Simulation summary

The reaction GeH3* → GeH* + H2(g) (elimination from an adsorbed fragment; the group's H leaves with one of its own H atoms) at the two atoms of one dimer (Si-GeH3 and Si-H) on otherwise H-covered Si(001)-2×1 (2.36 nm² cell) was studied in RPBE//r²SCAN+rVV10 (remark: not checked against measurements; a higher saddle may lie on the way; the surface rearranged as it relaxed), where its activation barrier equals 1.63 eV and its reverse barrier (from the adsorbed products) equals 0.38 eV.
The etch step *Hf + *OH + HF(g) + H2O(g) → *Hf-F + H2O(g) + H2O(g) (HF turning OH into H2O, with H2O as the proton's relay) on amorphous HfO2 with 6.7 OH per nm² (1.19 nm² cell) was studied in r²SCAN+rVV10 (remark: not checked against measurements; one patch of a glass that a learned potential made; the barrier may be largely the molecule's release from another site), where its activation barrier (from the adsorbed state) equals 0.37 eV, its transition-state energy (relative to the separated reactants) equals -1.38 eV and its reverse barrier (from the adsorbed products) equals 0.47 eV.
The etch step (*O)3Si(OH) + HCl(g) → (*O)2SiCl(OH) + *OH (HCl breaking the Si-O back bond) on a-SiO$_{2}$ with 4.1 OH/nm² (starting geometry around one Si atom: Si-O bonds of 1.60, 1.63, 1.64 and 1.64 Å, in a cell of 1.45 nm²) was studied in rev-vdW-DF2//r²SCAN+rVV10 (remark: r2SCAN+rVV10 missed its lab check on barriers; one patch of a glass that a learned potential made; one site of one small amorphous model; the surface is metastable, as it has a lower form), where its activation barrier (from the adsorbed state) equals 1.35 eV, its transition-state energy (relative to the separated reactants) equals 1.03 eV and its reverse barrier equals 1.44 eV.
The reaction SiH3CH3(g) → SiH2CH3* + H* (dissociative adsorption; SiH2CH3 goes to the Ge atom and H to the Si atom) at the two atoms of one dimer (bare Si and bare Ge) on bare silicon (001) wafer surface, 2×1 reconstructed (surface cell area 2.36 nm²) was studied in rev-vdW-DF2//r²SCAN+rVV10 (remark: r2SCAN+rVV10 missed its lab check on barriers), where its activation barrier (from the adsorbed state) equals 0.51 eV, its transition-state energy (relative to the separated reactants) equals -0.08 eV, its reverse barrier equals 1.68 eV and its overall barrier (largest rise from any state to a later one) equals 0.51 eV.
Within HSE06-D3(BJ)//r²SCAN+rVV10, the reaction Mo(CO)6 → Mo(CO)5* + CO (neutral ligand's displacement) on β-Si$_{3}$N$_{4}$(0001) substrate with reactive-site densities of 6.0 NH$_{2}$/nm² and 6.0 NH/nm² (surface cell area 1.50 nm²) (remark: not checked against measurements) is found to have an activation barrier (from the adsorbed state) of 1.37 eV, a transition-state energy (relative to the separated reactants) of 0.88 eV, a reverse barrier (from the adsorbed products) of 0.86 eV and an overall barrier (largest rise from any state to a later one, desorption included) of 1.37 eV.
Within HSE06-D3(BJ)//r²SCAN+rVV10, the reaction (O)2Zr(C5H5)(NMe2)* + H2O → (O)2Zr(C5H5)(OH)* + HNMe2 (co-reactant's ligand exchange; following O-H* + ZrCp(NMe2)3 → O-Zr(C5H5)(NMe2)2* + HNMe2 and then O-H* + O-Zr(C5H5)(NMe2)2* → (O)2Zr(C5H5)(NMe2)* + HNMe2; the grafted Zr is bonded to three O of the surface) on hydroxylated monoclinic ZrO$_{2}$($\bar{1}$11) with 4.5×10¹⁴ cm⁻² bridging OH groups (surface cell area 1.33 nm²) (remark: r2SCAN+rVV10 missed its lab check on barriers) is found to have an activation barrier (from the adsorbed state) of 0.83 eV, a transition-state energy (relative to the separated reactants) of -0.32 eV, a reverse barrier (from the adsorbed products) of 1.40 eV and an overall barrier (largest rise from any state to a later one, desorption included) of 1.37 eV.